DFT results

Crystal; Space group; Case; lab value; Method; Result
Ag1 Al2 Cu5; P4/mmm; -; -; r2SCAN+SOC; calculated VBM–CBM gap 0.00 eV
Ca1 F1 H2 Rb1; P4/mmm; -; -; GGA-PBEsol; CBM effective mass 0.47 m_e
argutite (GeO₂); -; +3% shear strain between [001] and [100]; unstrained GeO2 (rutile, P42/mnm): band gap = 4.68 eV; DD-r2SCANH; calculated minimum direct band gap 4.688 eV
Nb1 Ta1; Cmme; -; -; r2SCAN+SOC; E_f 0.00 eV per atom